Computed values

Calculations on Sb on N's site in wurtzite AlN (P63mc) (charge +3, spin 3/2, about C3v symmetry, nucleus: Al with 4 N at 1.87 to 1.98 Å, 1 Sb at 2.54 Å and 3 Al at 2.55 Å, 2.54 Å from the atom with the most spin) with hybrid DFT (HSE06) (remark: the ground state is unsure) yield a quadrupole coupling eQVzz/h of ²⁷Al of 8.42 MHz, a field-gradient asymmetry η of 0.00, a net spin on the atom (in its Voronoi cell) of 0.042 electrons, a net s spin on the atom (in its PAW sphere) of -0.004 electrons, a net p spin on the atom (in its PAW sphere) of 0.002 electrons and a net d spin on the atom (in its PAW sphere) of 0.013 electrons.
With r2SCAN-D4//ωB97X-D3(BJ), we obtain for the gas-phase reaction of CoCl2 with CH3CH2I giving the oxidative-addition product Co(C2H5)Cl2I (remark: the same calculation in ωB97M-V missed its lab check on activation energies; the saddle lies below the product; backside and radical paths weren't searched) an activation enthalpy at 298 K (from separated reactants, quartet path) of -9.9 kJ/mol.
With hybrid DFT (HSE06), we obtain for an interstitial Cr atom in trigonal YOF (with the pure elements as reservoirs) (remark: a lower state may be missing; a hybrid suits this metal reservoir poorly; not checked against measurements) a formation energy with Fermi level in mid gap of 2.54 eV, a most stable charge with Fermi level in mid gap of 2 e, a formation energy with Fermi level at valence band top (charge +4) of -7.07 eV, a formation energy with Fermi level at valence band top (charge +3) of -6.64 eV, a formation energy with Fermi level at valence band top (charge +2) of -4.10 eV and a formation energy with Fermi level at valence band top (charge +1) of 0.62 eV.
With HSE06-D3(BJ)//r2SCAN+rVV10, we obtain for the reaction O-SnI3* + H2O → O-SnI2(OH)* + HI (co-reactant's ligand exchange; following O-H* + SnI4 → O-SnI3* + HI; the grafted Sn is bonded to one O and one OH of the surface) on hydroxylated rutile SnO2(110), with 4.7 terminal OH and 4.7 bridging OH per nm² (1.29 nm² cell) (remark: sensitive to the slab's thickness; the saddle may be that of another motion) a computed gap of the thin slab with its surface states (at the transition state) of 1.69 eV.